Calculated properties

magnesium mercury zinc oxide Mg24HgZn7O32 (space group Pm-3m); r2SCAN; volumetric mass density 4.73 g/cm3; energy above the convex hull of competing phases 49 meV per atom; cohesive energy E_c 4.78 eV per atom
Ba6Mo5O20(AsO4) (space group P-1); r2SCAN; volumetric mass density 4.88 g/cm3; energy above the convex hull of competing phases 36 meV per atom; cohesive energy E_c 5.71 eV per atom
Ba17Ti14O46 (space group Immm); r2SCAN+U+rVV10; volumetric mass density 5.87 g/cm3; energy above the convex hull of competing phases 36 meV per atom
lutetium zinc selenide Lu2ZnSe4 (space group Fd-3m); r2SCAN; volumetric mass density 6.76 g/cm3; energy above the convex hull of competing phases 30 meV per atom; cohesive energy E_c 4.60 eV per atom
Mg2Sb4SiBr8 (space group P3m1); r2SCAN+rVV10; volumetric mass density 4.12 g/cm3; cohesive energy E_c 3.03 eV per atom
calcium indium telluride Ca5In2Te6 (space group R-3m); r2SCAN; volumetric mass density 4.58 g/cm3; energy above the convex hull of competing phases 38 meV per atom; cohesive energy E_c 3.73 eV per atom
iridium gallium germanide Ir2Ga2Ge (space group P-3m1); r2SCAN; volumetric mass density 12.52 g/cm3; cohesive energy E_c 5.09 eV per atom; N(E_F) 0.411 per eV per atom
AlYGeTe (space group P-3m1); r2SCAN+rVV10; volumetric mass density 4.96 g/cm3; energy above the convex hull of competing phases 70 meV per atom; cohesive energy E_c 4.50 eV per atom; N(E_F) 0.18 per eV per atom
CdCuLiSiSe4 (space group I-4); r2SCAN+rVV10; volumetric mass density 4.82 g/cm3; energy above the convex hull of competing phases 7 meV per atom; cohesive energy E_c 3.54 eV per atom
beryllium nickel aluminum oxide BeNiAl4O8 (space group Cmc21); r2SCAN+U; volumetric mass density 4.13 g/cm3; energy above the convex hull of competing phases 28 meV per atom
CsCeZnS3 (space group Cmcm); r2SCAN; volumetric mass density 4.08 g/cm3; energy above the convex hull of competing phases -9 meV per atom; cohesive energy E_c 4.25 eV per atom
rubidium thallium hafnium oxide Rb2Tl2Hf5O12 (space group P-3); r2SCAN+rVV10; volumetric mass density 8.31 g/cm3; cohesive energy E_c 6.54 eV per atom